DFT results

Crystal  Space group  Case  experiment  Functional  Remark  Result
InAl2P2As  I-4m2  -  -  LDA  -  computed band gap 1.42 eV
Ag2AlCu  I4/mmm, tetragonal  -  -  LDA  doubtful  mean Fermi velocity 12.20 10⁵ m/s
Cl4Li2Zn  P-42m, tetragonal  -  -  r2SCAN  -  density 2.307 g/cm³; mean distance to the nearest neighbour 2.305 Å; lattice constant a 5.521 Å; lattice constant c 5.219 Å; mean distance from Cl to its 3 nearest neighbours 2.339 Å
Cd2InKSe4  I-42m, tetragonal  +3% (001) biaxial strain  -  WC  doubtful: it relaxed to a cell whose proportions differ from the given one's by over 8%; without LO-TO splitting  highest zone-center phonon 223 cm⁻¹
IrNb6Sn  Pm-3, cubic  -  -  LDA  -  formation energy -0.29 eV per atom
NaAuF2  R-3m  -  -  r2SCAN  -  volume 14.9 Å³ per atom
C2GaMo4Zn  P-6m2, hexagonal  -  -  r2SCAN  -  resistivity from phonons at 300 K (in the basal plane) 18.68 μΩ cm; resistivity from phonons at 300 K (along c) 102.0 μΩ cm; electron-phonon coupling constant λ 0.531; electrons' mean free path at 300 K 4.832 nm
Ge3Pb2Si3  Cm, monoclinic  -  -  LDA  doubtful: it includes the strain energy of another functional's geometry  formation energy 0.25 eV per atom
Al3CoNiRu  P4mm, tetragonal  -  -  LDA  -  density of states within about 0.2 eV of the Fermi level 0.397 states/eV per atom
CdCu2SSeSiTe2  Cm, monoclinic  under +2.4% shear between [100] and [010]  -  evGW0@r²SCAN  -  computed band gap 0.99 eV
Br6PbRbTl  P312, trigonal  -0.75% (11-20) biaxial strain  -  HSE06  -  computed smallest direct gap 2.480 eV
Ag2Ca3Si  P4/mmm, tetragonal  in the Ca3Ag2Ga lattice  -  r2SCAN  -  mean distance to the nearest neighbour 3.157 Å; mean distance from the Si site to its 8 nearest neighbours 3.114 Å
Nb3Pt2Ti3  Pmm2, orthorhombic  -  -  r2SCAN  -  volume 16.6 Å³ per atom
YZr2N3  I4/mmm  -1% biaxial strain in the (001) plane  -  SevenNet-0 (machine-learned potential)  -  lowest optical phonon at the zone centre (negative if imaginary) 126.2 cm⁻¹
SrAuZn3  Fmm2  -  -  vdW-DF  -  volume 22.3 Å³ per atom
HfO3Sr  Cmcm, orthorhombic  +3% (010) biaxial strain  -  PBEsol  without LO-TO splitting  highest zone-center phonon 786 cm⁻¹
RhSn2  I4/mcm, tetragonal  +2% biaxial (001) strain at constant perpendicular cell length  -  HSE06  without LO-TO splitting  highest zone-center phonon 225 cm⁻¹
β-Ga2O3  C2/m  -4.5% biaxial strain in the (001) plane, other dimensions held  unstrained Ga2O3 (β, C2/m): smallest direct gap 4.9 eV (ARPES)  HSEsol  -  computed smallest direct gap 4.773 eV
Ga7P4Sb3  R3m, rhombohedral  -  -  mBEEF  doubtful: it includes the strain energy of another functional's geometry  formation energy -0.26 eV per atom
Co3Pt  Pm-3m, cubic  -  -  r2SCAN  -  magnetic moment 1.58 μB per atom
O6Sn2Ti  P-31m, trigonal  -  -  LDA  -  formation energy -2.40 eV per atom
Co2Si2TiZr  Imma, orthorhombic  -  -  LDA  -  density of states within about 0.4 eV of the Fermi level 0.744 states/eV per atom; energy of mixing from ZrCoSi and TiCoSi in the P4/nmm structure 25.48 meV/atom
Hf2S6Ti  P-3m1, trigonal  -2% (0001) biaxial strain  -  HSE06+D3  without LO-TO splitting  highest zone-center phonon 396 cm⁻¹
Ga2MgSrZn  I-4m2, tetragonal  1 GPa  -  HSE06  -  computed band gap 0.00 eV
Mg2SSe  R-3m, rhombohedral  -  -  G0W0+BSE  -  refractive index at 589 nm with excitons 2.565
AlHRbSb  P3m1, trigonal  -  -  HSE06  -  computed smallest direct gap 2.374 eV
Ba2SeTe  P4/mmm, tetragonal  -  -  LDA  -  volume 37.6 Å³ per atom
BeS  P42/mnm  +4.5% biaxial strain in the (001) plane  -  PBEsol  -  energy relative to the unstrained cell 29.58 meV/atom; mean in-plane stress, positive in tension 7.030 GPa
Cd2HgZnSe3S  Pmm2  -  -  HSE06  -  computed band gap 1.14 eV
CuCrO2  Cmcm  -  -  optPBE-vdW  -  magnetic moment 0.00 μB per atom
Al2B3N4P  Imm2, orthorhombic  -  -  r2SCAN  -  lattice constant a 2.898 Å; lattice constant b 2.905 Å; lattice constant c 20.85 Å; density 3.280 g/cm³; mean distance to the nearest neighbour 1.753 Å
GeN2Sr  I-42d, tetragonal  -  -  r2SCAN  -  computed smallest direct gap 3.194 eV